Simulation summary

Q: What does harmonic transition-state theory on optB88-vdW//rev-vdW-DF2 give for SiH$_3$Cl* → SiH$_2$Cl* + H* on Si-terminated NbSi$_2$(10$\bar{1}$2) with 13.7 Si/nm² preadsorbed (in-plane cell area 1.53 nm²) (remark: the same calculation in rev-vdW-DF2 missed its lab check on clean surfaces' barriers; the layer has a lower arrangement that the search missed)?
A: The log10 k$_{fwd}$ (s⁻¹) at 200 °C is 4.9, the log10 k$_{fwd}$ (s⁻¹) at 300 °C is 6.0, the log10 k$_{fwd}$ (s⁻¹) at 400 °C is 6.8 and the log10 of the fraction of gas-phase collisions with the surface that lead to reaction at 300 °C is -5.0.

Task: estimate the harmonic transition-state theory on r²SCAN+rVV10//rev-vdW-DF2 result for MoCl$_5$* dissociation to MoCl$_4$* + Cl* on the (112) face of Si-terminated tetragonal MoSi$_2$ carrying 6.5 CH$_3$ per nm² (in-plane cell area 1.24 nm²) (remark: the same calculation in rev-vdW-DF2 missed its lab check on clean surfaces' barriers; the surface itself rearranges; includes a transfer of charge that depends on the cell, and is probably overstated; it may split as it lands; the layer has a lower arrangement that the search missed; may include a further rebuilding of the surface; may be too fast, as any rise to the separated fragments isn't counted).
Answer: log10 k$_{fwd}$ (s⁻¹) at 200 °C 6.2, log10 k$_{fwd}$ (s⁻¹) at 300 °C 7.4 and log10 k$_{fwd}$ (s⁻¹) at 400 °C 8.2

Q: What does harmonic transition-state theory on RPBE//rev-vdW-DF2 give for the reaction SiH2I2* → SiHI2* + H* on Ni/Si-terminated NiSi(111) precovered with 1.9 acac per nm² (1.54 nm² cell, acac: acetylacetonate) (remark: a lower path may have been missed; the saddle is mainly another motion than the bond's breaking; the reactant is unbound in this method, so this means little)?
A: The log10 k$_{fwd}$ (s⁻¹) at 200 °C is 9.3, the log10 k$_{fwd}$ (s⁻¹) at 300 °C is 9.8 and the log10 k$_{fwd}$ (s⁻¹) at 400 °C is 10.2.

Q: What does harmonic transition-state theory on optB88-vdW//rev-vdW-DF2 give for the reaction Al(C2H5)(Cp)* → Al(Cp)* + C2H5* on Al/Ir-terminated IrAl(110) (remark: the same calculation in rev-vdW-DF2 missed its lab check on barriers; an adsorbate's ring lies on the surface, and has nearly left its metal; the barrier may be far too high, as the top wasn't joined to the reactant; no saddle, as the path falls straight to the products)?
A: The log10 k$_{fwd}$ (s⁻¹) at 200 °C is 1.8, the log10 k$_{fwd}$ (s⁻¹) at 300 °C is 3.9 and the log10 k$_{fwd}$ (s⁻¹) at 400 °C is 5.4.